DFT results

1. V2FePt3 in Cmmm, no. 65: PBEsol (remark: not the ground state) lowest optical-branch frequency at the BZ center (negative for an imaginary mode) 87.47 cm^-1
2. La5NS4 in R-3m, (010) surface, 7.9 Å film: PBEsol density of states N(E) averaged over approximately E_F ± 0.2 eV 0.623 states/eV per atom
3. Mn8FeCoPt6 in Fmmm, no. 69: r2SCAN (remark: not the ground state; doubtful: it includes the strain energy of another functional's geometry) alloy formation enthalpy from the Pmmm parent compounds Mn4FePt3 and Mn4CoPt3 -1.850 meV/atom
4. Sc5As4Se in Immm, no. 71: HSE06 density of states N(E) averaged over approximately E_F ± 0.2 eV 0.173 states/eV per atom
5. Y3As2Bi in P-3m1, (10-10) surface, 10.7 Å film: WC density of states N(E) averaged over approximately E_F ± 0.2 eV 0.290 states/eV per atom
6. Co4CuGa5 in P4/mmm, no. 123, (1 1 0) surface, 4.0 Å film: r2SCAN+rVV10 work function 4.59 eV
7. AgGa2AsSe2 in I-4m2, no. 119, tin-for-gallium substitution, 1 in 10: PBEsol (remark: doubtful: the moment doesn't fit the electron count, so bands are partly filled on this k-mesh) total spin magnetic moment of the cell 0.752 μ_B, maximum site-projected spin moment 0.108 μ_B
8. Ca2Pd4CuAs3 in P-4m2, no. 115, neutral palladium vacancy (site 1 of 3), 30-atom cell: PBEsol density of states N(E) averaged over approximately E_F ± 0.4 eV 0.494 states/eV per atom